First-principles data

With r2SCAN, we obtain for tetragonal NaHS [I4/m, tetragonal] (ε_biax = -1.2% in the (001) plane) a lowest optical phonon at the zone centre (negative if imaginary) of 39.77 cm⁻¹, a mean electronic relative permittivity of 3.311, a long-wavelength refractive index (mean over directions) of 1.820 and a birefringence (extraordinary less ordinary index) of -0.098.

Calculations on tetragonal Fr2KSbH2F4 [I4/mmm, tetragonal] with PET-MAD-S 1.6 (machine-learned potential) yield a bulk modulus of 27 GPa.

With PBEsol on HSE06 bands + SOC, we obtain for AlAs (ε_biax = -0.5% in the (111) plane) an electron mobility at 300 K (mean over directions) of 485.4 cm²/(V s), an electron mobility at 300 K (in the strained plane, on average) of 472.7 cm²/(V s), an electron mobility at 300 K (normal to the strained plane) of 510.9 cm²/(V s), a hole mobility at 300 K (mean over directions) of 231.1 cm²/(V s), a hole mobility at 300 K (in the strained plane, on average) of 286.0 cm²/(V s) and a hole mobility at 300 K (normal to the strained plane) of 121.1 cm²/(V s). In experiments on unstrained AlAs (F-43m), the hole mobility is 100 cm²/(V s) (300 K). In experiments on unstrained AlAs (cubic, F-43m), the electron mobility is 180 cm²/(V s) (300 K).

Calculations on tetragonal BaCo2GeP [I4mm, tetragonal] with HSE06 (remark: doubtful: it includes the strain energy of another functional's geometry) yield a formation energy of -0.43 eV per atom.

With optPBE-vdW, we obtain for tetragonal Al2GeTe [I-42d, tetragonal] (applied [100]–[001] shear of +2.25%) a calculated band gap of 1.17 eV.

With PBEsol, we obtain for Hf2RuN [Immm] a lowest optical phonon at the zone centre (negative if imaginary) of 71.53 cm⁻¹.

Calculations on monoclinic AgPbBr3 [Pm, monoclinic] (ε_biax = +1.2% in the (001) plane) with r2SCAN yield a strain normal to the (001) plane of -1.611 %.

Calculations on BeZn3STe3 [R3m] with PBEsol yield a volume of 24.0 Å³ per atom.